Compound & Method & Remark & Result \\
\hline
gas-phase reaction GeH3(NiPr2) → GeH2 + HNiPr2 & PBE0-D3(BJ) & - & magnitude of the transition state's imaginary frequency 1464 cm-1; Ge-H distance in the transition state (breaking bond) 1.610 Å; Ge-N distance in the transition state (breaking bond) 1.998 Å; N-H distance in the transition state (forming bond) 1.508 Å \\
Mg_Si in NbSi$_2$(10-12) (Si termination, depth 0.4 Å) & rev-vdW-DF2 & this method missed its lab check on pure metals & substitution energy (Mg taken from solid Mg, Si returned to solid Si) 0.49 eV; segregation energy (from the like site 4.1 Å deep, negative if this site is favored) -1.09 eV \\